First-principles data

LDA gives Sn2Au(001) surface in C2/c (10.7 Å film) a work function of 4.59 eV.